LaYFe2Ge2Si4 in Amm2 was studied in GAM, where its density of states N(E) averaged over approximately E$_{F}$ ± 0.2 eV equals 0.428 states/eV per atom.
tetragonal Ta$_{5}$Ni$_{2}$ in I4/mmm, no. 139 (lattice parameters set to Ta$_{5}$Pd$_{2}$ values) was studied in HISS, where its density of states N(E) averaged over approximately E$_{F}$ ± 0.2 eV equals 0.773 states/eV per atom.
monoclinic ordered CuBr$_{1.5}$Cl$_{0.5}$ in Pm, no. 6 was studied in rVV10, where its density of states N(E) averaged over approximately E$_{F}$ ± 0.2 eV equals 0.631 states/eV per atom, its spin polarization near E$_{F}$ equals -5.82 %, its modulus of rigidity (Hill average) equals 9.21 GPa, its E$_{Hill}$ equals 24.16 GPa, its maximum local spin moment equals 0.368 μ_B and its Voigt-Reuss-Hill Poisson ratio ν$_{VRH}$ equals 0.312.
tetragonal CaY$_{2}$Au$_{3}$ in P4/mmm, no. 123 was studied in WC, where its density of states N(E) averaged over approximately E$_{F}$ ± 0.2 eV equals 0.667 states/eV per atom.